Calculated properties

NH₂/NH-terminated β-Si₃N₄(0001) (6.0 NH₂/nm², 6.0 NH/nm²), etch step (*N)2SiF2 + HCl(g) + H2O(g) → (*N)SiClF2 + *NH + H2O(g) (HCl breaking the Si-N back bond, with H2O as the proton's relay; once the site has reacted with 1 HF; the site also has a dative bond to *NH2), periodic slab with a lateral area of 1.50 nm²
functional: r2SCAN+rVV10
highest occupied level of the slab relative to the vacuum level before reaction: -4.59 eV
slab LUMO energy vs. vacuum before the reaction step: -0.72 eV
highest occupied orbital energy ε_HOMO of the slab relative to E_vac (post-step, any volatile product removed): -5.19 eV
lowest unoccupied energy level of the slab relative to vacuum after the reaction step and removal of any gaseous product: -0.98 eV

bare C54-phase TiSi₂(001), surface Ti atom (bonded to 8 Si, and to Cl of the adsorbate; 0.1 Å above the adsorbate-free surface's top heavy atom; one of 3 alike) beside reacted InCl3 (split into In (on Si) and 3 × Cl (on Ti)), adsorption density 0.64 nm⁻²
functional: PBEsol ΔSCF on r2SCAN+rVV10 geometries
remark: its lab check passed, but had no case like this; the thin slab distorts; the surface is metastable, as it has a lower form; its calibration, in a metal, may not carry over; other products may be lower
Ti 2p3/2 binding energy (referenced to the Fermi level, calibrated to one measured line): 454.17 eV

H-terminated Si(111), reaction SnCl2(g) + H* → SnHCl2* (insertion in a surface bond) at a surface Si atom, periodic cell with a 1.15 nm² cross section
functional: transition-state theory on HSE06-D3(BJ)//r2SCAN+rVV10
remark: not checked against measurements
common logarithm of the rate coefficient in s⁻¹ for reaction from the adsorbed state at T = 800 °C: 5.4
common logarithm of the rate coefficient in s⁻¹ for reaction from the adsorbed state at T = 1000 °C: 6.5

clean GaN(101̄0) surface, surface Ga atom (bonded to 3 N, and to N of the adsorbate; level with the adsorbate-free surface's top heavy atom; Ga-N 1.92 to 1.96 Å, Ga-adsorbate N 1.96 Å) beside intact adsorbed Ti(NMe2)4, adsorption density 1.01 nm⁻²
functional: r2SCAN ΔSCF on r2SCAN+rVV10 geometries
remark: its lab check passed, but had no case like this; partly dissociated, with a bond stretched by over 18%; its calibration, in a metal, may not carry over
Ga 2p3/2 BE (vs. E_vac of the adsorbate-free surface, one-point calibration to experiment): 1121.96 eV

α-quartz SiO₂, As–S complex (As_Si–S_O), defect charge 0, electron spin 1/2, point symmetry ~C1
functional: DD-PBE0 on HSE06 geometries
total net spin on arsenic atoms: 0.28 electrons
total net spin on oxygen atoms: 0.26 electrons
total net spin on sulfur atoms: 0.45 electrons
total net spin on silicon atoms: 0.01 electrons

In-Ga-O in the amorphous phase (In:Ga at. ratio 1:1), O atom (neighbours Ga at 1.89 Å (which has 4 O), Ga at 1.89 Å (4 O), Ga at 1.98 Å (5 O)), melt-quench model no. 7, without defects, 1 eV smearing, energy calibration from the experimental ZnO peak position
functional: LAK with a full core hole on r2SCAN geometries
remark: such values missed their lab check; a learned potential made the glass
oxygen K-edge photoabsorption onset (defined by σ reaching 0.25 Mb): 532.50 eV
O K-edge XAS centroid (528–548 eV): 538.48 eV
photon energy of the 1st of 2 absorption maxima at the oxygen K edge: 535.3 eV
O K-edge XAS peak position (peak 2 of 2): 540.1 eV

gas-phase reaction of RhCl(PF₃) with CH₃OH giving the oxidative-addition product RhH(CH₃O)Cl(PF₃)
functional: ωB97M-V//ωB97X-D3(BJ)
remark: this method missed its lab check on activation energies
activation enthalpy at 298 K relative to the separated reactants on the triplet surface: 128.7 kJ mol⁻¹

bare Rh(111), C atom (in CH2O; bonded to 2 H and O, and to Rh of the surface) of the adsorbed product of the step OMe* → H2C=O* + H* (earlier: OMe is adsorbed alone), coverage 1.01 per nm²
functional: RPBE ΔSCF on r2SCAN+rVV10 geometries
remark: not checked against measurements; the product may have lower forms
core-level C 1s binding-energy shift (relative to C bonded to 3 H and O in gaseous MeOH, after adding the adsorbate-free surface's work function): -2.98 eV

gas-phase dissociative electron attachment e⁻ + Sc(allyl)3 → Sc(allyl)2 + allyl⁻
functional: r2SCAN-D4//ωB97X-D3(BJ)
remark: not checked against measurements
minimum energy thermochemically required for the reaction at 0 K: 2.46 eV

Ni solute at the CSL-matched Mo(110)‖Ru(0001) interface, 1 solute per 1.05 nm², 15:16 surface unit cell match, twist angle 24.7°, Ru strain 3% and 0.9%
functional: r²SCAN
remark: not checked against measurements; an idealized interface, with no sites tried inside the Ru
free-surface segregation energy E_seg (substitutional site in bulk Mo → Ru fracture surface, negative if bound): -0.25 eV

amorphous Nb₂O₅ network, reaction Nb-O + NH3 → Nb-NH2 + H-O of one molecule with one Nb-O bond, single 3.39 Å bond picked for low TS energy, attacked Nb 5-fold coordinated by O, leaving O 2-fold coordinated by Nb with its other bonds at 113° and 134° to this one
functional: r2SCAN on r2SCAN+rVV10 geometries
remark: the same calculation in r2SCAN+rVV10 missed its lab check on reaction energies; a learned potential made the glass; other bonds change too; the search is unsure in glasses with a metal; the attacked bond doesn't fully break; counted from a lower form of the glass
reaction energy relative to the gas-phase molecule and the pristine glass (negative = exothermic): -0.21 eV

2H-MoTe2 (P63/mmc) with Tc on 4.17% of the Mo sites (5.4×10²⁰ cm⁻³), bulk layered crystal, periodic array of neutral dopants, at the undoped r2SCAN+rVV10 lattice, site symmetry mm2
functional: r2SCAN+rVV10
remark: not checked against measurements; another form is close in energy, and other methods may prefer it
mean lattice strain Δa/a on cell relaxation: 0.009 %
stress-free strain along c: -0.072 %
stress-free strain perpendicular to c: 0.050 %
(Δa/a)/N_dopant: 0.17 Å³
theoretical energy gap change attributable purely to doping-induced lattice strain: -0.005 eV

Ga-Zn-O in the amorphous phase (Ga:Zn at. ratio 5:1), Ga atom (bonded to 5 O; to 4 O without the defect; 2.58 Å from the defect) at interstitial H (charge -1; as a hydroxyl; nearest metals Ga at 2.5 Å, Zn at 2.5 Å, Ga at 2.6 Å, Ga at 2.7 Å and Ga at 2.9 Å)
functional: LAK on r2SCAN geometries
remark: such values missed their lab check; a learned potential made the glass; metals trap two of the electrons
⁷¹Ga quadrupole coupling constant (C_Q): 11.7 MHz

a-InGaZnO₄ at a low density of 4.75 g/cm³, O atom (neighbours Ga at 1.83 Å (which has 4 O), Zn at 1.90 Å (3 O), In at 2.10 Å (5 O); 2.88 Å from the defect) at an O vacancy (charge +2; the missing O was bonded to 2 Ga and 1 Zn; nearest metals Ga at 2.5 Å, Ga at 2.9 Å, Zn at 3.0 Å, Ga at 3.6 Å and In at 3.8 Å)
functional: r2SCAN with a full core hole
remark: such values missed their lab check; a learned potential made the glass
change in oxygen K-edge X-ray absorption onset energy from that of the same atom without the defect: 0.50 eV
shift of the intensity-weighted mean energy of the O K-edge absorption vs. the same atom with the defect absent: -0.01 eV

CH₂CHCHC(ads) → CHCHCHC(ads) + H(ads) on Al/Cu-terminated θ-CuAl₂(101)
functional: harmonic transition-state theory on rev-vdW-DF2
remark: this method missed its lab check on barriers
log10 of the reverse rate coefficient in s⁻¹ per surface site at 300 °C, for unit coverages of the reacting species: 6.7

AlN(101̄0) with NH₂ and H coadsorbed on all surface Al and N sites, respectively (one per site), reaction N-H* + AlH3(NEtMe2) → N-AlH2(NEtMe2)* + H2 (first ligand exchange), periodic cell with a 0.93 nm² cross section
functional: r2SCAN+rVV10
d(Al–N) of the new bond in the product: 1.92 Å

the reaction Al(C2H5)(MeCp)* → Al(C2H5)* + (MeCp)* on Al-terminated D023-ZrAl3(110)
functional: optB88-vdW//rev-vdW-DF2
remark: this method puts whole depositions too far uphill
reaction energy E_rxn, non-interacting separate adsorbates: -0.22 eV

Ba:Hf₀.₅Zr₀.₅O₂ in the antipolar Pbca phase, 3.12 cation% Ba, with compensating V_O on 1.56% of O sites, on a (111) polar-phase template at -1% epitaxial strain, in its own energetically favored orientation, one Zr₁₆Hf₁₅BaO₆₃ quasirandom configuration
functional: GGA-PBEsol
remark: not checked against measurements
relative energy with respect to the ferroelectric Pca2_1 film: -19.4 meV per formula unit

amorphous In-Zn oxide (In:Zn = 1:2), Zn atom (bonded to 4 O; 3.52 Å from the defect) at interstitial H (charge -1; as H on metal; nearest metals Zn at 1.7 Å, Zn at 1.7 Å, Zn at 2.6 Å, Zn at 2.7 Å and Zn at 2.9 Å)
functional: HSE06 on r2SCAN geometries
remark: such values missed their lab check; a learned potential made the glass; usually not the lowest form at this charge; includes a lasting rearrangement of the glass
electric quadrupole interaction constant C_Q(⁶⁷Zn): 25.4 MHz

Hf(MeCp)2Me(OMe) adsorbed on bare W(110), molecular adsorbate, areal density 0.67 nm⁻²
functional: rev-vdW-DF2
remark: the same calculation in r2SCAN+rVV10 missed its lab check; partly dissociated, with a bond stretched by over 18%
adsorption energy, negative when adsorption is favourable: -3.44 eV

HCOOH(a) → HCOO(a) + H(a) on Ru(0001) precovered with 1.3 hexafluoroacetylacetonato ligands/nm², 1.59 nm² cell, hfac: hexafluoroacetylacetonate
functional: harmonic transition-state theory on r2SCAN+rVV10//rev-vdW-DF2
remark: the same calculation in rev-vdW-DF2 missed its lab check on clean surfaces' barriers
log10 of the reverse rate coefficient in s⁻¹ per surface site at 300 °C, for unit coverages of the reacting species: 0.0

rutile TiO2 in P42/mnm, Ta on Ti's site, net spin 0 μB at charge +1 and 1 μB at charge 0
functional: DD-r2SCAN
remark: depends on the cell's size; the host also self-traps holes; such barriers missed their lab check, and real ones can be far lower
classical thermal barrier for hole capture from the 1D configuration-coordinate model, starting charge state 0: 1.59 eV

ScCp adsorbed on Al/Sc-terminated Al3Sc(111) precovered with 6.9 Sc per nm², 1.16 nm² cell
functional: rev-vdW-DF2
q_ads (Bader): 0.23 e
Δφ on adsorption: 0.07 eV
harmonic ν_max of the adsorbate: 3130 cm-1

the aqueous conversion of [Ce(C2H7O7P2)(H2O)6]²⁺ (square antiprismatic, doublet, ligand bound by 2 phosphoryl O, protonated at alcohol O and phosphoryl O ×3) to [Ce(C2H7O7P2)(H2O)5]²⁺ (capped trigonal prismatic, doublet, ligand bound by 2 phosphoryl O, protonated at alcohol O and phosphoryl O ×3), balanced by liquid water; ligand, in any protonation state: 1-hydroxyethane-1,1-diphosphonate
functional: ωB97M-V/SMD//B3LYP-D4 with no outer waters
remark: not checked against measurements
standard Gibbs energy change at 25 °C: 6.8 kJ mol⁻¹